Simulation summary

Within LDA, a neutral O vacancy (next to 1 Ge and 2 Ti) in TiGeO4 [Cmmm] (24-atom cell, from the pure elements) (remark: doubtful: it includes the strain energy of another functional's geometry) is found to have a formation enthalpy of 4.79 eV.
Within PBEsol, a neutral Sb-on-Al antisite in AlSb (Sb-rich limit, 54-atom supercell) (remark: doubtful) is found to have a formation enthalpy of 1.41 eV.
A neutral H interstitial defect in orthorhombic BaPbO3 (relative to the pure elements, supercell of 30 atoms) was studied in PBEsol, where its formation enthalpy equals -0.98 eV.
Within LDA, a neutral vacant Ni site in PtNiSi2 [P4mm, No. 99] (relative to the pure elements, supercell of 32 atoms) is found to have a formation enthalpy of 1.91 eV.
A neutral vacant Al site (site 2 of 2) in PbAl2SnO6 [R3, No. 146] (relative to the pure elements, supercell of 40 atoms) was studied in PBEsol, where its formation enthalpy equals 7.48 eV.
A neutral vacant Se site (next to 3 Mo) in ordered W0.5Mo0.5Se2 [P-6m2, No. 187] ((0001) biaxial strain ε = -1.6%, 24-atom cell, relative to the pure elements) was studied in optB88-vdW, where its formation enthalpy equals 2.46 eV.
Within PET-OMat-S (machine-learned potential), a neutral P-on-Mn antisite in MnNiP [P-62m, No. 189] (relative to the pure elements, supercell of 27 atoms) is found to have a formation enthalpy of 2.45 eV.
Within PBE, a neutral Si-on-vanadium antisite in A15 V3Si (Si-rich limit, 32-atom supercell) (remark: doubtful: it includes the strain energy of another functional's geometry) is found to have a formation enthalpy of -0.62 eV.
Within r2SCAN+rVV10, a neutral vacant C site (next to 3 Nb and 3 Ta) in ordered Ta0.75Nb0.25C [R-3m, No. 166] (relative to the pure elements, supercell of 32 atoms) (remark: doubtful: it includes the strain energy of another functional's geometry) is found to have a formation enthalpy of 0.73 eV.
Within r²SCAN, a neutral vacant Ti site in TiTa2NbC4 [R3m, No. 160] (relative to the pure elements, supercell of 32 atoms) is found to have a formation enthalpy of 6.41 eV.
A neutral N interstitial in In5AlN6 [P3m1, No. 156] (relative to the pure elements, supercell of 36 atoms) was studied in LAK (remark: doubtful: it includes the strain energy of another functional's geometry), where its formation enthalpy equals 1.80 eV.
Within LDA, a neutral vacant Sn site (site 1 of 2) in TiSn2S3Se3 [P3m1, No. 156] (relative to the pure elements, supercell of 36 atoms) (remark: doubtful: it includes the strain energy of another functional's geometry) is found to have a formation enthalpy of 2.94 eV.
A neutral H interstitial in Sr4PtAu3As4 [P63/mmc] (24-atom cell, from the pure elements) was studied in PBE, where its formation enthalpy equals 0.51 eV.
Within PBE, a neutral vacant Ni site in cubic Laves phase CaNi2 (Ca-rich limit, 24-atom supercell) (remark: doubtful: it includes the strain energy of another functional's geometry) is found to have a formation enthalpy of 1.15 eV.
Within PBE, a neutral P-on-Ni antisite in NiPS3 [C2/m] (30-atom cell, from the pure elements) (remark: doubtful: it includes the strain energy of another functional's geometry) is found to have a formation enthalpy of 1.86 eV.
A neutral S vacancy (site 6 of 6) in Mg2CdZn3S6 [P3m1] (36-atom cell, from the pure elements) was studied in PBE, where its formation enthalpy equals 3.49 eV.
A neutral O interstitial in Ca6HfO8 [Fm-3m, No. 225] (relative to the pure elements, supercell of 30 atoms) was studied in r²SCAN (remark: doubtful: it includes the strain energy of another functional's geometry), where its formation enthalpy equals 1.03 eV.
Within PBEsol, a neutral Al vacancy (next to 4 Al, 6 Ta and 2 Ti) in TiTaAl2 [Amm2] (24-atom cell, from the pure elements) is found to have a formation enthalpy of 3.03 eV.
A neutral Si interstitial in ordered Sn0.1Si0.4Ge0.5 [I-4m2, No. 119] (relative to the pure elements, supercell of 30 atoms) was studied in r²SCAN (remark: doubtful: it includes the strain energy of another functional's geometry), where its formation enthalpy equals 4.37 eV.
A neutral vacant As site (site 4 of 5) in In6AlP2As5 [P1, No. 1] (relative to the pure elements, supercell of 28 atoms) was studied in PBEsol, where its formation enthalpy equals 2.32 eV.
Within PBE+D3(BJ), a neutral Sb-on-As antisite in Ga3As2Sb [Cm, No. 8] (relative to the pure elements, supercell of 30 atoms) (remark: doubtful: it includes the strain energy of another functional's geometry) is found to have a formation enthalpy of 0.42 eV.
Within r²SCAN, a neutral Ti vacancy in Ti2AlN [P63/mmc] (32-atom cell, from the pure elements) (remark: doubtful: it includes the strain energy of another functional's geometry) is found to have a formation enthalpy of 3.64 eV.
Within PBE, a neutral Zr-on-Hf antisite in HfZrW4 [F-43m] (24-atom cell, from the pure elements) is found to have a formation enthalpy of 0.07 eV.
Within PBE, a neutral vacant O site (site 1 of 7) in La2Ti2SiO9 [C2/m, No. 12] (relative to the pure elements, supercell of 28 atoms) (remark: doubtful: it includes the strain energy of another functional's geometry) is found to have a formation enthalpy of 5.19 eV.
A neutral vacant K site in ordered K0.5Na0.5I [R-3m, No. 166] (relative to the pure elements, supercell of 28 atoms) was studied in LDA (remark: doubtful: it includes the strain energy of another functional's geometry), where its formation enthalpy equals 4.29 eV.
A neutral N vacancy (site 4 of 4) in Ga3AlN4 [P3m1] (32-atom cell, from the pure elements) was studied in SevenNet-l3i5+D3(BJ) (machine-learned potential), where its formation enthalpy equals 5.26 eV.
A neutral Te-on-In antisite in In2GaTe3 [P-3m1, No. 164] (relative to the pure elements, supercell of 24 atoms) was studied in PET-MAD-S 1.6 (machine-learned potential), where its formation enthalpy equals 1.18 eV.
Within LDA, a neutral W-on-Mo antisite in WMoSeTe3 [P3m1, No. 156] (relative to the pure elements, supercell of 24 atoms) (remark: doubtful: it includes the strain energy of another functional's geometry) is found to have a formation enthalpy of 0.59 eV.
Within PBEsol, a neutral vacant Al site (next to 3 As and 1 P) in ordered AlP0.5As0.5 [R3m, No. 160] (relative to the pure elements, supercell of 28 atoms) is found to have a formation enthalpy of 4.19 eV.
A neutral Li interstitial in ferroelectric LiNbO3 [R3c, No. 161] (relative to the pure elements, supercell of 40 atoms) was studied in PBE, where its formation enthalpy equals -0.49 eV.
Within LDA, a neutral vacant Sn site in Cd2SnGeO6 [R3, No. 146] (relative to the pure elements, supercell of 40 atoms) (remark: doubtful: it includes the strain energy of another functional's geometry) is found to have a formation enthalpy of 9.83 eV.
A neutral vacant O site (next to 1 W) in tetragonal WO3 [P4/nmm, No. 129] (W-rich limit, 32-atom supercell) was studied in PBEsol (remark: doubtful: it includes the strain energy of another functional's geometry), where its formation enthalpy equals 1.13 eV.